Within r2SCAN+rVV10, the reaction Hf(NMe2)4 → C8H23HfN4* + H* (by C-H scission; Hf(NMe2)4 = tetrakis(dimethylamido)hafnium) at a full inhibitor layer of acetylacetone (enol) (bound by Hacac → C5H7O2* + ½ H2; 3.3 per nm²) on clean (110) surface of molybdenum (A = 1.54 nm² per cell) is found to have a qB(reacting Mo, TS) from Bader charge analysis of 0.20 e, a qB(reacting C, TS) from Bader charge analysis of 0.53 e and a qB(reacting H, TS) from Bader charge analysis of -0.32 e.